DFT results

Calculations on an iridium-for-tantalum substitution (IrTa) in O$_5$Ta$_2$ [Cmmm, No. 65] (1 in 8) with SCAN+rVV10 (remark: doubtful: differences from other cells or methods may come from unequal k-meshes, smearings or other settings) yield a largest atomic spin magnetic moment of 1.012 Bohr magnetons.
With r²SCAN, we obtain for CuF$_6$NiSr [C2, No. 5] a unit cell dimension a of 5.402 Å, a b-axis length of 8.859 Å and a c-axis lattice parameter of 5.251 Å.
Calculations on IrSiY$_2$ [Amm2, No. 38] with PET-OMat-S (machine-learned potential) yield a lowest ω$_{opt}$(Γ) (< 0 if imaginary) of 94.33 1/cm.
With HISS+SOC, we obtain for Ag$_4$Sr(100) surface [I4/mmm, No. 139] (6.4 Å film) (remark: doubtful) a DOS within ~0.2 eV of E$_F$ of 0.310 states/eV per atom.
Calculations on Ru2CoNi [P-6m2] with PET-OMat-S (machine-learned potential) (remark: without LO-TO splitting) yield a top zone-centre optical mode of 273 1/cm.
Calculations on As$_2$In$_6$NSb$_3$ [Cm, No. 8] with PBEsol yield a DOS within ~0.4 eV of E$_F$ of 0.142 states/eV per atom.
With PBEsol, we obtain for C$_2$NY$_6$ [C2/m, No. 12] a compression modulus of 70 GPa.
With PBEsol, we obtain for a zirconium-for-niobium substitution (ZrNb) in Al$_5$Nb [C2/c, No. 15] (1 in 6) a DOS within ~0.4 eV of E$_F$ of 0.388 states/eV per atom.
With N12, we obtain for Co substituting for Ga in AgCd2GaS4 [Pmn21] (1 in 4) (remark: doubtful: it includes the strain energy of another functional's geometry) a substitution energy E$_{sub}$ of 2.6 eV.
Calculations on CrRh$_8$ [I4/mmm, No. 139] with PBEsol yield a V/N of 13 A^3/atom.
With PBEsol, we obtain for a neutral silver vacancy (VAg) (next to 9 Ag and 3 Al) in Ag$_3$Al [C2/c, No. 15] (32-atom cell) a DOS within ~0.4 eV of E$_F$ of 0.297 states/eV per atom.
Calculations on Sc4Pt3Ga [R-3m] with PBEsol yield a lowest ω$_{opt}$(Γ) (< 0 if imaginary) of 14.25 1/cm.
Calculations on AsAu$_3$Mg$_4$ [R$\bar{3}$m, No. 166] with AM05 yield a DOS within ~0.4 eV of E$_F$ of 0.278 states/eV per atom.
Calculations on Zn6S2TeSe3 [P1] with vdW-DF-cx yield an effective mass of electrons of 0.12 m_0.
Experiment gives SZn (phase not stated) a band gap of 3.8 eV (n-type). Calculations on SZn [P3m1, No. 156] with HSE06 yield a calculated largest E$_g$ near the Fermi energy of 3.428 eV and a calculated gap between the highest occupied and lowest unoccupied levels of 3.428 eV.
Calculations on CoRh$_4$ [I4/m, No. 87] with HSE12s yield a net magnetization of 1.2 μ_B/atom.
With optB86b-vdW, we obtain for Al$_3$NbTi$_2$(100) surface [Cmmm, No. 65] (9.9 Å film) a WF of 4.2 eV.
Calculations on a neutral lanthanum-on-tantalum antisite defect (LaTa) in Ir$_2$LaTa$_2$ [I4/mmm, No. 139] (25-atom cell, from the pure elements) with PBEsol yield a defect formation enthalpy ΔH$_f$ of 1.1 eV.
With HSE06, we obtain for BiClO$_2$Pb(110) surface [Cmcm, No. 63] (15.3 Å film) an EA of 2.7 eV.
In experiments on Cu2O (Pn-3m), the ionisation energy is 5.15 eV (photoemission threshold). Calculations on the (311) face of cuprite (Cu$_2$O) (6.4 Å film) with r2SCAN+D4 yield a VBM depth below vacuum of 4.8 eV.
Calculations on Ag$_2$Ga$_2$SSe$_3$(100) surface [C2, No. 5] (16.3 Å film) with r²SCAN yield a VBM depth below vacuum of 6.3 eV.
With PBEsol, we obtain for a tin-for-aluminum substitution (SnAl) (site 1 of 2) in Al$_2$NbTi [I$\bar{4}$m2, No. 119] (1 in 18) a DOS within ~0.4 eV of E$_F$ of 0.667 states/eV per atom.
With HSE06, we obtain for Na substituting for Ca in Ca4Bi6O13 [Pm] (1 in 8) a unit cell dimension a of 7.223 Å, a b-axis length of 17.56 Å, a c-axis lattice parameter of 5.931 Å, an average of the 7 shortest interatomic distances from the doping site of 2.567 Å and a lattice volume change on a per-atom basis of -0.142 %.
With optB86b-vdW, we obtain for Mg3Zr2 [R-3m] a DOS within ~0.4 eV of E$_F$ of 0.806 states/eV per atom.
Calculations on Al$_3$Co$_2$Ni [Cmmm, No. 65] with PBEsol yield a polycrystalline longitudinal elastic wave velocity v$_l$ of 6.784 km s⁻¹, an isotropic aggregate V$_S$ of 3.599 km s⁻¹ and an elastic-constant Debye temperature T$_D$ of 531.4 K.
With PET-OMat-S (machine-learned potential), we obtain for a lithium-for-gold substitution (LiAu) in AlAu$_2$Zr$_3$ [Fd$\bar{3}$m, No. 227] (1 in 8) a substitution energy E$_{sub}$ of 1.0 eV.
With rev-vdW-DF2, we obtain for a neutral aluminum vacancy (VAl) (4-fold site) in Al$_2$NP [R3m, No. 160] (52-atom cell, from the pure elements) (remark: doubtful) a defect formation enthalpy ΔH$_f$ of 1.8 eV.
Calculations on a titanium-for-bismuth substitution (TiBi) in BiLuO$_3$ [Pnma, No. 62] (25% Ti) with HSE06 yield a unit cell dimension a of 5.986 Å, a b-axis length of 8.120 Å, a c-axis lattice parameter of 5.754 Å, an average of the 3 shortest interatomic distances from the doping site of 1.866 Å and a lattice volume change on a per-atom basis of -3.387 %.
Calculations on a 2D sheet of AgHS [Aem2, No. 39] (4 layers) with HISS yield a calculated smallest direct gap of 3.317 eV and a directional harmonic mean hole mass ⟨1/m$_h$*⟩⁻¹ of 0.392 m_0.
With PBEsol, we obtain for As$_2$BaMgSn [Cmc2$_1$, No. 36] a unit cell dimension a of 4.530 Å, a b-axis length of 16.92 Å, a c-axis lattice parameter of 7.152 Å, a mass per unit volume of 5.212 g/cc, a mean NN distance of 2.824 Å and a shortest nearest-neighbor distance of 2.661 Å.
Calculations on Mn$_4$P$_2$U(100) surface [P4$_2$/mnm, No. 136] (10.4 Å film) with HISS (remark: doubtful) yield a WF of 4.6 eV.
Calculations on CdHgMgS$_3$(010) surface [Imm2, No. 44] (10.3 Å film) with LDA yield an EA of 4.7 eV.